{"formula": "Hg₃Ce", "sg": "P6₃/mmc", "xc": "MACE-MPA-0 (machine-learned potential)", "average volume per atom [Å^3/atom]": 25.7}
{"formula": "(100)-oriented CrNbTe₅ surface", "sg": "P2₁/m", "case": "thickness t = 8.8 Å", "xc": "HISS", "workfunction [eV]": 5.12}